DFT results

SevenNet-l3i5 (machine-learned potential) gives Ba2Si (Fm-3m, No. 225) a volume of 43.9 Å³/atom.

DFT-r2SCAN predicts that BaAlGe (P-6m2, No. 187) has a volume of 28.5 Å³/atom.